Simulation summary

We ran HSE06 hybrid DFT on AsSe2 (C2) and found that its computed least direct gap is 1.87 eV.